First-principles data

Within r²SCAN+D3(BJ), C10H6Br2N2O4 (P-1) is found to have a calculated band gap of 1.53 eV.